Calculated properties

1. Be1 S2 Zn1 (P3m1, No. 156): PBEsol (remark: doubtful: two programs disagree under PBEsol) Δn (n$_{e}$ − n$_{o}$) 0.065
2. Si4C3Ge (P-43m): MACE-MPA-0 (machine-learned potential) volume 12.8 Å³ per atom
3. Pt3 V2 (I4/mmm, No. 139): r2SCAN lowest zone-center optical phonon frequency (negative if imaginary) 67.91 1/cm
4. Ag1 Cd1 Ga1 Hg1 Te4 (I-4, No. 82): r2SCAN+D3(BJ) calculated energy gap 0.56 eV
5. C1 Ge4 Si5 (R3m, No. 160): HSE06 calculated energy gap 0.00 eV
6. Ag1 Cs1 O3 Sn2 (C2, No. 5): r2SCAN volume 23.2 Å³ per atom
7. Ba1 Ga1 In1 Pd1 (R3m, No. 160): PBEsol (remark: without LO-TO splitting) highest-frequency Γ mode without LO–TO splitting 176 1/cm
8. Al1 Co1 Si1 (P2$_{1}$/m, No. 11): HSE03 (remark: without LO-TO splitting) highest-frequency Γ mode without LO–TO splitting 459 1/cm
9. In5As2Sb3 (R3m): PBEsol (remark: doubtful) c-axis lattice thermal conductivity at 300 K 7.481 W m⁻¹ K⁻¹
10. H1 Na1 Te1 Zn1 (R-3m, No. 166): DSH calculated min. direct gap 3.973 eV
11. Mg2 Sc1 Y3 (P4/mmm, No. 123), -3% uniaxial strain along [100]: PET-OMAD-S (machine-learned potential) lowest zone-center optical phonon frequency (negative if imaginary) 77.97 1/cm
12. H2 Rb2 S1 (C2/c, No. 15): r2SCAN lowest zone-center optical phonon frequency (negative if imaginary) 33.58 1/cm, direction-averaged optical dielectric constant 3.116, mean long-wavelength refractive index 1.765
13. ordered Mg$_{0.25}$Cd$_{0.75}$S (P3m1, No. 156), +1.5% uniaxial strain along [0001]: PBEsol+D3(BJ) calculated energy gap 1.61 eV
14. Al2 Bi2 Ga3 Sb3 (C2, No. 5): r2SCAN volume 30.2 Å³ per atom
15. ordered SrS$_{0.2}$Se$_{0.8}$ (I4/mmm, No. 139): r2SCAN+D4 direction-averaged optical dielectric constant 4.606, mean long-wavelength refractive index 2.146, Δn (n$_{e}$ − n$_{o}$) -0.001
16. Cu1 Rh2 W1 (I4/mmm, No. 139): PET-OMat-S (machine-learned potential) B$_{0}$ 249 GPa